Simulation summary

compound, symmetry, case, theory, remark, result
amorphous SiO2 with 4.1 OH per nm², -, "reaction O-H* + Ta(NMe2)5 → O-Ta(NMe2)4* + HNMe2 (Ta(NMe2)5 = pentakis(dimethylamido)tantalum) at a full inhibitor layer of acetic acid (bound by AcOH + OH* → C2H3O2* + H2O; 3.4 per nm²), less one molecule per cell,, 1.45 nm² cell", HSE06-D3(BJ)//r2SCAN+rVV10, "not checked against measurements; from a constrained structure, not a true saddle; one patch of a glass that a learned potential made; the slab has a lower form", "transition-state energy (relative to the separated reactants) -0.40 eV; activation barrier (from the adsorbed state) 0.49 eV; shift of the transition-state energy by the inhibitor (inhibited less uninhibited surface, each at its best site) 0.84 eV"
amorphous HfO2 with 6.7 OH per nm², -, "reaction Hf(NMe2)4 → HfC8H24N4(H)* (in which the surface's O-H bond parts, with what it took from the surface in brackets; Hf(NMe2)4 = tetrakis(dimethylamido)hafnium) at a full inhibitor layer of pivalic acid (bound by tBuCOOH + OH* → C5H9O2* + H2O; 3.3 per nm²), less one molecule per cell,, 1.19 nm² cell", r2SCAN+rVV10, "not checked against measurements; a product has no bond to the surface, and might desorb; one patch of a glass that a learned potential made", reaction energy (from the separated reactants to the adsorbed products) -0.65 eV
gaseous ZnHPh⁻, -, "doublet, anion of: hydrido(phenyl)zinc", ωB97X-D3(BJ), the ion is at best metastable, Hirshfeld charge on the Zn atom -0.17 e; Hirshfeld charge on the lone H on the central Zn -0.26 e; Hirshfeld charge on the phenyl ligand -0.57 e; Hirshfeld spin population on the Zn atom 0.77; Hirshfeld spin population on the lone H on the central Zn 0.07; Hirshfeld spin population on the phenyl ligand 0.16
reaction Ir(MeCp)(chd)(g) → Ir(s) + chd(g) + cyclo[C(CH2)CHCHCHCH](g) + 1/2 H2(g), -, "chd: 1,3-cyclohexadiene", rev-vdW-DF2, "this method missed its lab check, putting depositions too far uphill", electronic reaction energy 0.82 eV; reaction free energy with each gas at 1 bar (200 °C) -0.53 eV; reaction free energy with each gas at 1 bar (300 °C) -0.78 eV; reaction free energy with each gas at 1 bar (400 °C) -1.02 eV
dissociation of adsorbed CH₂C(C)C into adsorbed CHC(C)C and H on Ru(101̄5), -, -, rev-vdW-DF2, -, C-H distance in the transition state (breaking bond) 1.72 Å; magnitude of the transition state's imaginary frequency (rigid slab) 870 cm-1; net Bader charge on the adsorbate in the transition state -1.38 e; zero-point correction to the forward barrier -0.20 eV
a free-standing (001) film of 10 cation layers cut from α-PbO2-type (Pbcn) TiO2, -, "indexed on a 4.5 × 5.5 × 4.9 Å cell, bare", r2SCAN+rVV10, not checked against measurements, "mean bond length in cation layer 1 (counted from the surface, mean of both faces) 1.877 Å; mean bond length in cation layer 2 (counted from the surface, mean of both faces) 1.936 Å; mean bond length in cation layer 3 (counted from the surface, mean of both faces) 1.938 Å; mean bond length in cation layer 4 (counted from the surface, mean of both faces) 1.941 Å; mean bond length in cation layer 5 (counted from the surface, mean of both faces) 1.940 Å"
an extra Bi atom in amorphous Si3N4, -, "charge +1, Fermi level at mid-gap, mean over cells' lowest sites", DD-PBE0 on r2SCAN geometries, not checked against measurements; a learned potential made the glass; the guest binds to a flaw of the glass in some cells, solution energy (against a free Bi atom) 1.30 eV
SiHN(CH₃)₂(a) → N(CH₃)₂(a) + SiH(a) on the tungsten (110) surface, -, -, RPBE//rev-vdW-DF2, not checked against measurements, reaction energy (each species adsorbed separately) -0.44 eV
Si, -, "As interstitial, charge 0, spin 1/2, about Cs symmetry, nucleus: Si with 1 As at 2.27 Å and 3 Si at 2.31 to 2.36 Å, 2.27 Å from the atom with the most spin", HSE, the isotropic part lacks core polarization, isotropic ²⁹Si hyperfine coupling a 13.6 MHz; axial ²⁹Si hyperfine coupling b (A∥ = a + 2b) 0.83 MHz
amorphous In-Ga-Zn oxide (In:Ga:Zn = 2:2:1), -, "Ga atom (bonded to 4 O at 1.81 to 1.88 Å), defect-free, quenched sample 5", HSE06 on r2SCAN geometries, such values missed their lab check; a learned potential made the glass, quadrupole coupling C_Q of ⁷¹Ga -16.9 MHz
"MIM structure with a monoclinic HfO₂(010) dielectric, TiN(001) electrodes and 3.7 × 10¹⁴ cm⁻² of excess O", -, O atom (bonded to 1 Ti at 1.81 Å and 1 Hf at 1.97 Å with an angle of 122°; 2.5 Å from the defect's centre; 1.9 Å into the monoclinic HfO2(010) from the electrode's outer plane) at interstitial F (2.6 Å into the monoclinic HfO2(010) from the electrode's outer plane) in a stack, PBEsol ΔSCF on r2SCAN geometries, atoms' shifts narrowly missed their lab check; one small model of the interface; includes a wider rearrangement of the stack; the oxide's binding energies are probably too high, "core-level O 1s binding energy (from the Fermi level, calibrated to one measured line) 529.89 eV"
bare a-InGaZnO₄, -, "N atom (bonded to 2 C and Ta, and to Ga of the surface) of intact adsorbed Ta(NMe2)5, coverage 0.86 per nm²", r2SCAN ΔSCF on r2SCAN+rVV10 geometries, "its lab check passed, but had no case like this; one small patch, and a learned potential made the glass; partly dissociated, with a bond stretched by over 18%; at best metastable, as a reacted form is lower; a bond of the surface opens", "core-level N 1s binding energy (from the vacuum level of the adsorbate-free surface, calibrated to one measured line) 404.20 eV"
4H-SiC, P6₃mc, "carbon–silicon divacancy (V_C–V_Si), 4H polytype, charge -1, spin 1/2, on the quasi-cubic site of C and the quasi-cubic site of Si, about Cs symmetry, nucleus: Si with 4 C at 1.78 to 1.91 Å, 3.69 Å from the atom with the most spin, mean of 2 alike", PBEsol on HSE06 geometries, a mean over unlike nuclei or directions; the isotropic part lacks core polarization, isotropic ²⁹Si hyperfine coupling a 5.17 MHz; axial ²⁹Si hyperfine coupling b (A∥ = a + 2b) -0.18 MHz
bare RuAl(110) surface, -, "F atom (bonded to Si) of intact adsorbed SiF4, coverage 1.00 per nm²", r2SCAN on r2SCAN+rVV10 geometries, "partly dissociated, with a bond stretched by over 18%; at best metastable, as a reacted form is lower", "Bader charge of F (ground state) -0.83 e; Bader charge of F (with the core hole, counting its charge) -0.04 e; adsorbate's gain of Bader electrons with the core hole (which overstates the charge transfer) 0.63"
Li₂PdAl, F4̄3m, -, PBEsol + Boltzmann transport, the same calculation in r2SCAN missed its lab check, phonon-limited resistivity at 295 K 7.21 μΩ cm; phonon-limited resistivity at 373 K 9.43 μΩ cm; phonon-limited resistivity at 673 K 17.7 μΩ cm
As substituting for one Si atom at a depth of 0.3 Å in Ni/Si-terminated NiSi(111), -, axes b < a < c, BEEF-vdW on rescaled rev-vdW-DF2 geometries, the same calculation in rev-vdW-DF2 missed its lab check on pure metals, "substitution energy (As taken from gaseous AsH3 minus 3/2 H2, Si returned to solid Si) -1.02 eV; segregation energy (from the like site 4.9 Å deep, negative if this site is favored) -1.01 eV"
"Pca2_1 Hf₀.₅Zr₀.₅O₂:(La,Ce) with 6.25% La and 3.12% Ce on the cation sublattice and 1.56% charge-compensating V_O on the O sublattice", -, "stress-free, one quasi-random Zr15Hf14La2CeO63 cell, single domain, axis 1 the long one and 3 along the polarization as counted from fluorite", HSE, not checked against measurements, "piezoelectric constant d33 -1.9 pm/V; piezoelectric constant d31 -3.9 pm/V; piezoelectric constant d32 -2.0 pm/V; piezoelectric constant d15 -4.6 pm/V; piezoelectric constant d24 6.6 pm/V; piezoelectric constant d33,f of a clamped film (along c) -3.60 pm/V"
wurtzite AlN, P63mc, "Ge on Al's site next to interstitial N, in its lowest form at each charge", r²SCAN, not checked against measurements, transition level above valence band (+1/0) 1.37 eV; pressure coefficient of the transition level's height above the valence band (+1/0) -8 meV/GPa; pressure coefficient of the transition level's depth below the conduction band (+1/0) 50 meV/GPa
melt-quenched TiN interlayer about 10 Å thick between bcc W(110) electrodes, -, "the lowest in energy of 3 small samples, listed from the bottom up, close-packed rows parallel", PBEsol+SOC + Landauer transport, the same calculation in r2SCAN missed its lab check on sharp joins of pure metals; a learned potential made the glass; the film is partly ordered, specific resistance 4.21 fΩ m²; mean electron reflection probability 75.8 %; Landauer conductance per area 0.1800 ×10¹⁵ S/m²
Pd₂Al₃, P3̄m1, Pd interstitial, r2SCAN + dilute-defect thermodynamics, not checked against measurements, effective formation energy at low temperature (stoichiometric crystal) 0.66 eV
(0001)-oriented wurtzite ZnO between shorted (111)-oriented platinum electrodes, -, "8 cation planes thick, fcc Pt strained to fit the film, abrupt single-domain model", self-consistent HSE06 on r2SCAN+rVV10 geometries, "the same calculation in HSE06 missed its lab check; carriers spilled into the film in r2SCAN+rVV10, so barriers and fields reflect a pinned band edge, not the interface; a hybrid is unreliable in the metal", electron barrier (interface that the polarization points away from) 0.47 eV; electron barrier (interface that the polarization points toward) 1.22 eV; hole barrier (interface that the polarization points away from) 2.08 eV; hole barrier (interface that the polarization points toward) 1.33 eV
transition state of the gas-phase protolysis Ir(acac)(CO)2 + H2O2 → Ir(OOH)(CO)2 + Hacac, -, "singlet path; Hacac: acetylacetone (enol), acac: acetylacetonate", ωB97X-D3(BJ), -, Ir-O distance (breaking bond) 2.04 Å; Ir-O Mayer bond order (breaking bond) 0.44; H-O distance (breaking bond) 1.10 Å; H-O Mayer bond order (breaking bond) 0.68; Ir-O distance (forming bond) 2.09 Å; Ir-O Mayer bond order (forming bond) 0.42
rutile SnO2, P42/mnm, interstitial Si, r2SCAN with HSE06 band edges, a lower state may be missing; a further charge may be stable, highest stable charge 4 e; lowest stable charge 0.00 e
monoclinic ZrO₂, -, "Zr-site La, charge +2, spin 3/2, about C1 symmetry, nucleus: Zr with 7 O at 2.03 to 2.33 Å, 5.72 Å from the atom with the most spin", r2SCAN on HSE06 geometries, "a lower, rearranged state exists; the isotropic part is numerically unsure by about 3 MHz; the isotropic part lacks core polarization; in a test radical the isotropic part was over 25% off the all-electron value", isotropic ⁹¹Zr hyperfine coupling a -2.23 MHz